{"formula": "F₅HfNaORb₂", "sg": "I4mm, no. 107", "xc": "r²SCAN shifted to the HSE06 gap", "ordinary index n_o at 589 nm (E ⊥ c)": 1.51, "c-axis refractive index at 589 nm": 1.59}
{"formula": "ordered Mg₀.₅Zn₀.₅Se", "sg": "Pna2₁, no. 33", "xc": "r²SCAN+rVV10 shifted to the HSE06 gap", "index of refraction for a-polarized light (589 nm)": 2.37, "refractive index along the b axis at 589 nm": 2.37, "c-axis refractive index at 589 nm": 2.39}
{"formula": "BaLaAuO3", "sg": "Cmcm", "xc": "r²SCAN shifted to the HSE06 gap", "index of refraction for a-polarized light (589 nm)": 2.17, "refractive index along the b axis at 589 nm": 2.08, "c-axis refractive index at 589 nm": 2.17}
{"formula": "Cr₃GeNa₃Se₈", "sg": "R-3m, no. 166", "xc": "r²SCAN shifted to the HSE06 gap", "ordinary index n_o at 589 nm (E ⊥ c)": 3.97, "c-axis refractive index at 589 nm": 3.00}
{"formula": "AsBa₂MgP", "sg": "Cmc2₁, no. 36", "xc": "r²SCAN+rVV10 shifted to the HSE06 gap", "index of refraction for a-polarized light (589 nm)": 3.36, "refractive index along the b axis at 589 nm": 3.32, "c-axis refractive index at 589 nm": 3.44}
{"formula": "GaNi₂S₂Se", "sg": "P1, no. 1", "xc": "r²SCAN shifted to the HSE06 gap", "refractive index for 589 nm light polarised at an angle of 23° to the a-axis": 3.10, "refractive index at 589 nm in a direction 51° from the b axis": 3.73, "refractive index n for 589 nm light polarised at 14° to the c axis": 4.29}
{"formula": "tetragonal F₂Pd", "xc": "r²SCAN shifted to the HSE06 gap", "ordinary index n_o at 589 nm (E ⊥ c)": 2.03, "c-axis refractive index at 589 nm": 1.94}
{"formula": "C₅H₈N₄O₃", "sg": "P2₁, no. 4", "xc": "r²SCAN+rVV10 shifted to the HSE06 gap", "refractive index for 589 nm light polarised at an angle of 21° to the a-axis": 1.50, "refractive index along the b axis at 589 nm": 1.88, "refractive index n for 589 nm light polarised at 24° to the c axis": 2.02}
{"formula": "HgIPo", "sg": "C2/m, no. 12", "xc": "r²SCAN shifted to the HSE06 gap with spin–orbit coupling", "refractive index along the b axis at 589 nm": 2.74, "refractive index n for 589 nm light polarised at 33° to the c axis": 3.01, "refractive index for 589 nm light polarised at an angle of 39° to the a-axis": 4.43}
{"formula": "BaNdAgS3", "sg": "Cmcm", "xc": "r²SCAN+rVV10 shifted to the HSE06 gap", "index of refraction for a-polarized light (589 nm)": 2.63, "refractive index along the b axis at 589 nm": 2.54, "c-axis refractive index at 589 nm": 2.58}
{"formula": "OSr", "sg": "P6₃/mmc, no. 194", "xc": "r²SCAN shifted to the HSE06 gap", "ordinary index n_o at 589 nm (E ⊥ c)": 1.90, "c-axis refractive index at 589 nm": 1.91, "expt.": "OSr (Fm-3m): refractive index 1.87 (average index)"}
{"formula": "AgAlSi2O6", "sg": "C2/c", "xc": "r²SCAN shifted to the HSE06 gap", "refractive index for 589 nm light polarised at an angle of 4° to the a-axis": 1.63, "refractive index along the b axis at 589 nm": 1.64, "refractive index approximately perpendicular to (001) at a wavelength of 589 nm": 1.65}
{"formula": "Bi5O7(NO3)", "sg": "P21/c", "xc": "r²SCAN shifted to the HSE06 gap", "refractive index n for 589 nm light polarised at 33° to the c axis": 2.14, "refractive index along the b axis at 589 nm": 2.19, "refractive index for 589 nm light polarised at an angle of 52° to the a-axis": 2.20}
{"formula": "CoSc7I12", "sg": "R-3", "xc": "r²SCAN+rVV10 shifted to the HSE06 gap", "ordinary index n_o at 589 nm (E ⊥ c)": 2.52, "c-axis refractive index at 589 nm": 2.02}
{"formula": "Ag₃CuO₂", "sg": "R-3m, no. 166", "xc": "r²SCAN shifted to the HSE06 gap", "ordinary index n_o at 589 nm (E ⊥ c)": 2.70, "c-axis refractive index at 589 nm": 2.63}
{"formula": "CaHg2TeO6", "sg": "R-3", "xc": "r²SCAN shifted to the HSE06 gap", "ordinary index n_o at 589 nm (E ⊥ c)": 2.23, "c-axis refractive index at 589 nm": 2.08}
{"formula": "Cs₂O₆PtSe₂", "sg": "C2/m, no. 12", "xc": "r²SCAN shifted to the HSE06 gap", "refractive index approximately perpendicular to (001) at a wavelength of 589 nm": 1.78, "refractive index for 589 nm light polarised at an angle of 6° to the a-axis": 1.82, "refractive index along the b axis at 589 nm": 1.96}
{"formula": "CSY₂", "sg": "R3m, no. 160", "xc": "r²SCAN shifted to the HSE06 gap", "ordinary index n_o at 589 nm (E ⊥ c)": 3.06, "c-axis refractive index at 589 nm": 3.55}
{"formula": "O₉P₃Y", "sg": "P2₁/m, no. 11", "xc": "r²SCAN shifted to the HSE06 gap", "refractive index along the b axis at 589 nm": 1.55, "refractive index nearly perpendicular to (100) at a wavelength of 589 nm": 1.57, "refractive index n for 589 nm light polarised at 4° to the c axis": 1.58}
{"formula": "MgRb₂S₄Sn", "sg": "I-4, no. 82", "xc": "r²SCAN+rVV10 shifted to the HSE06 gap", "ordinary index n_o at 589 nm (E ⊥ c)": 2.15, "c-axis refractive index at 589 nm": 2.04}
{"formula": "CeO₁₂Rb₂U₃", "sg": "R-3m, no. 166", "xc": "r²SCAN shifted to the HSE06 gap", "ordinary index n_o at 589 nm (E ⊥ c)": 2.03, "c-axis refractive index at 589 nm": 2.06}
{"formula": "LaSc₃Te₆", "sg": "P2₁/m, no. 11", "xc": "r²SCAN+rVV10 shifted to the HSE06 gap", "refractive index for 589 nm light polarised at an angle of 41° to the a-axis": 3.97, "refractive index along the b axis at 589 nm": 4.25, "refractive index n for 589 nm light polarised at 22° to the c axis": 4.37}
{"formula": "Ag2UBr6", "sg": "R-3", "xc": "r²SCAN+U shifted to the HSE06 gap", "ordinary index n_o at 589 nm (E ⊥ c)": 2.04, "c-axis refractive index at 589 nm": 2.10}
{"formula": "K₂SSe₂V", "sg": "P-1, no. 2", "xc": "r²SCAN+rVV10 shifted to the HSE06 gap", "refractive index for 589 nm light polarised at an angle of 9° to the a-axis": 2.16, "index of refraction at 589 nm for light polarized almost perpendicular to the ac-plane": 2.49, "refractive index approximately perpendicular to (001) at a wavelength of 589 nm": 2.90}
{"formula": "F₇Na₃Th", "sg": "Cm, no. 8", "xc": "r²SCAN shifted to the HSE06 gap", "refractive index for 589 nm light polarised at an angle of 21° to the a-axis": 1.41, "refractive index along the b axis at 589 nm": 1.41, "refractive index n for 589 nm light polarised at 14° to the c axis": 1.42}
{"formula": "HoN₅Y₄", "sg": "I4/mmm, no. 139", "xc": "r²SCAN shifted to the HSE06 gap", "ordinary index n_o at 589 nm (E ⊥ c)": 3.01, "c-axis refractive index at 589 nm": 3.02}
{"formula": "Na2HgF6", "sg": "Pnnm", "xc": "r²SCAN shifted to the HSE06 gap", "index of refraction for a-polarized light (589 nm)": 1.73, "refractive index along the b axis at 589 nm": 1.90, "c-axis refractive index at 589 nm": 1.84}
{"formula": "RbKTeO3", "sg": "P321", "xc": "r²SCAN shifted to the HSE06 gap", "ordinary index n_o at 589 nm (E ⊥ c)": 1.78, "c-axis refractive index at 589 nm": 1.68}
{"formula": "O₆RbUW", "sg": "Imma, no. 74", "xc": "r²SCAN+U shifted to the HSE06 gap", "index of refraction for a-polarized light (589 nm)": 2.10, "refractive index along the b axis at 589 nm": 2.13, "c-axis refractive index at 589 nm": 2.12}
{"formula": "HgK₂Se₄Zn₂", "sg": "C2/m, no. 12", "xc": "r²SCAN+rVV10 shifted to the HSE06 gap", "refractive index for 589 nm light polarised at an angle of 43° to the a-axis": 2.48, "refractive index n for 589 nm light polarised at 23° to the c axis": 2.69, "refractive index along the b axis at 589 nm": 2.73}
{"formula": "Cs₂Np₃PbS₈", "sg": "R3m, no. 160", "xc": "r²SCAN+rVV10 shifted to the HSE06 gap", "ordinary index n_o at 589 nm (E ⊥ c)": 2.48, "c-axis refractive index at 589 nm": 2.20}
{"formula": "Mn5CrO8", "sg": "C2/m", "xc": "r²SCAN+U shifted to the HSE06 gap", "refractive index nearly perpendicular to (100) at a wavelength of 589 nm": 2.05, "refractive index n for 589 nm light polarised at 8° to the c axis": 2.37, "refractive index along the b axis at 589 nm": 2.37}